First-principles data

Calculations on Ca<sub>2</sub>MoWO<sub>8</sub> in No. 82 (SL with (m, n) = (1, 1)) with SCAN (remark: doubtful: it includes the strain energy of another functional's geometry) yield a formation energy of -2.84 eV/atom.
With SevenNet-0 (machine-learned potential), we obtain for fluorite-type NiSi<sub>2</sub> a formation energy of -0.37 eV/atom. Experimentally, it has a formation enthalpy of -86.5 kJ/mol, or -0.299 eV/atom (298 K).
With WC, we obtain for CrB-type YGe (remark: doubtful: it includes the strain energy of another functional's geometry) a formation energy of -0.97 eV/atom.
With DFT-PBEsol, we obtain for Mg<sub>2</sub>Cd<sub>4</sub>AlGa in No. 12 (SL with (m, n) = (2, 2)) a formation energy of -0.02 eV/atom.